DFT results

Q: What does LDA on rescaled PBEsol geometries give for a step running parallel to [010] on Al-terminated (100) terraces of Al1 Ni1 [Pm$\bar{3}$m, No. 221] (one-layer step without reconstruction, taken from a (201) vicinal with 5.7 Å terraces, most stable PBEsol edge at the centre of the chemical potential window, lowest coordination at Al (CN 8), 0.5 fewer Al per period along the step than bulk and terraces account for) (remark: the same calculation in r2SCAN+rVV10 missed its lab check; not converged with the slab's thickness or the k-mesh)?
A: The step energy per repeat unit at the midpoint of the pure-element chemical potential limits is 92 meV, the E$_{step}$ per unit length (μ midway between the pure-element limits) is 32.3 meV/Å, the ledge energy per edge period in equilibrium with a pure nickel reservoir is -263 meV and the ledge energy per edge period in equilibrium with a pure aluminum reservoir is 447 meV.

Q: What does DFT-PBEsol give for B-steps, running along a close-packed direction with triangular microfacets, on the (111) surface of Al3 Sc1 (L12 structure, unreconstructed, one layer high, from the vicinal (332) surface with terraces 13.3 Å wide, second lowest-energy edge termination in PBEsol at midway chemical potentials, whose least coordinated atom is Sc with 7 neighbours, with 0.33 more Sc atoms per period than the crystal and its terraces would have) (remark: the same calculation in r2SCAN+rVV10 missed its lab check)?
A: The step energy per repeat unit at the midpoint of the pure-element chemical potential limits is 614 meV, the E$_{step}$ per unit length (μ midway between the pure-element limits) is 106.6 meV/Å, the ledge energy per edge period in equilibrium with a pure aluminum reservoir is 928 meV and the ledge energy per edge period in equilibrium with a pure scandium reservoir is 301 meV.

Q: What does RPBE on rescaled PBEsol geometries give for the step along [001] on the (110) surface of Cu [Fm-3m] (unreconstructed, one layer high, from the vicinal (650) surface with terraces 13.9 Å wide) (remark: the same calculation in r2SCAN+rVV10 missed its lab check)?
A: The E$_{step}$ per period along the step is 116 meV and the E$_{step}$ per unit length is 31.4 meV/Å.

Q: What does r²SCAN+rVV10 on rescaled PBEsol geometries give for the step along [1-210] (that of faces tilted towards (10-10)) on the (10-11) surface of Ru [P63/mmc] (unreconstructed, terrace ending in a close pair of planes, one layer high, from the vicinal (40-43) surface with terraces 18.2 Å wide, second lowest-energy edge termination in PBEsol, whose least coordinated atom is Ru with 6 neighbours) (remark: this method missed its lab check; run without spin, though a magnetic state lies lower; depends on the convention for the terraces' area, here their perpendicular projection)?
A: The E$_{step}$ per period along the step is 813 meV and the E$_{step}$ per unit length is 301.0 meV/Å.

Task: estimate the RPBE on rescaled PBEsol geometries result for the surface step with line direction [011] on the (100) plane of N1 Ti1 [Fm$\bar{3}$m, No. 225] (unreconstructed single-layer step, vicinal (5 $\bar{1}$ 1) surface, terrace width 7.4 Å, second most stable edge termination in PBEsol at mid-range chemical potentials, lowest-coordinated atom Ti (CN 3), deficit of 0.5 N atoms per period relative to bulk and terraces) (remark: the same calculation in r2SCAN+rVV10 missed its lab check).
Answer: step energy per repeat unit at the midpoint of the pure-element chemical potential limits 1199 meV, E$_{step}$ per unit length (μ midway between the pure-element limits) 396.0 meV/Å, ledge energy per edge period in equilibrium with a pure titanium reservoir 431 meV and ledge energy per edge period in equilibrium with a pure nitrogen reservoir 1966 meV

Q: What does DFT-PBEsol give for the B step (close-packed, with a triangular microfacet) on the (111) surface of NiSi2 (fluorite structure, unreconstructed, terrace ending in a whole Si-Ni-Si layer, one layer high, from the vicinal (331) surface with terraces 7.7 Å wide, lowest-energy edge termination in PBEsol at midway chemical potentials, whose least coordinated atom is Ni with 6 neighbours, stoichiometric) (remark: the same calculation in r2SCAN+rVV10 missed its lab check)?
A: The E$_{step}$ per period along the step is 424 meV and the E$_{step}$ per unit length is 111.1 meV/Å.

Q: What does r²SCAN+rVV10 on rescaled PBEsol geometries give for the step along the [0$\bar{1}$1] direction, of the type produced by an offcut toward (100), on the (211)-oriented surface of Mo [Im$\bar{3}$m, No. 229] (vicinal model: unreconstructed (311), single-height steps, terrace width = 7.2 Å) (remark: this method missed its lab check; depends on the convention for the terraces' area, here their perpendicular projection)?
A: The E$_{step}$ per period along the step is 475 meV and the E$_{step}$ per unit length is 106.6 meV/Å.

Task: estimate the LDA on rescaled PBEsol geometries result for B-steps, running along a close-packed direction with triangular microfacets, on the (111) surface of Ir [Fm$\bar{3}$m, No. 225] (vicinal model: unreconstructed (553), single-height steps, terrace width = 10.2 Å) (remark: the same calculation in r2SCAN+rVV10 missed its lab check).
Answer: E$_{step}$ per period along the step 681 meV and E$_{step}$ per unit length 251.8 meV/Å

Q: What does DFT-PBEsol give for the close-packed A-step edge (square microfacet) on the (111) face of Co1 Si2 (fluorite structure, unreconstructed, terraces terminated by a complete Si-Co-Si trilayer, single-layer step, from vicinal (335) with terrace width 11.9 Å, third most stable edge termination in PBEsol at mid-range chemical potentials, lowest-coordinated atom 4-fold Co, Si deficit of 1 per period relative to bulk plus terraces) (remark: the same calculation in r2SCAN+rVV10 missed its lab check)?
A: The step energy per repeat unit at the midpoint of the pure-element chemical potential limits is 1525 meV, the E$_{step}$ per unit length (μ midway between the pure-element limits) is 405.9 meV/Å, the ledge energy per edge period in equilibrium with a pure cobalt reservoir is 1087 meV and the ledge energy per edge period in equilibrium with a pure silicon reservoir is 1963 meV.

Task: estimate the LDA on rescaled PBEsol geometries result for the surface step with line direction [1$\bar{1}$1] on the (110) plane of Mo1 Si2 (C11b structure, unreconstructed, one layer high, from the vicinal (3 2 -1) surface with terraces 9.8 Å wide, second lowest-energy edge termination in PBEsol at midway chemical potentials, whose least coordinated atom is Si with 5 neighbours, with 1 more Si atom per period than the crystal and its terraces would have) (remark: the same calculation in r2SCAN+rVV10 missed its lab check).
Answer: step energy per repeat unit at the midpoint of the pure-element chemical potential limits 790 meV, E$_{step}$ per unit length (μ midway between the pure-element limits) 175.5 meV/Å, ledge energy per edge period in equilibrium with a pure molybdenum reservoir 1226 meV and ledge energy per edge period in equilibrium with a pure silicon reservoir 354 meV

Task: estimate the RPBE on rescaled PBEsol geometries result for the surface step with line direction [001] on the (110) plane of Si2 W1 (C11b structure, unreconstructed, one layer high, from the vicinal (530) surface with terraces 9.1 Å wide) (remark: the same calculation in r2SCAN+rVV10 missed its lab check).
Answer: E$_{step}$ per period along the step 864 meV and E$_{step}$ per unit length 109.5 meV/Å

Q: What does LDA on rescaled PBEsol geometries give for the surface step with line direction [1$\bar{1}$0] on the (110) plane of Al1 Ru1 [Pm$\bar{3}$m, No. 221] (vicinal (2 2 $\bar{1}$), terrace width = 6.0 Å, step height = 1 layer, unreconstructed, minimum-energy edge termination (PBEsol, midpoint μ), CN_min = 7 (Al), Al excess vs bulk + terraces = 0.5 atoms/period) (remark: the same calculation in r2SCAN+rVV10 missed its lab check)?
A: The step energy per repeat unit at the midpoint of the pure-element chemical potential limits is 150 meV, the E$_{step}$ per unit length (μ midway between the pure-element limits) is 35.8 meV/Å, the ledge energy per edge period in equilibrium with a pure ruthenium reservoir is 464 meV and the ledge energy per edge period in equilibrium with a pure aluminum reservoir is -164 meV.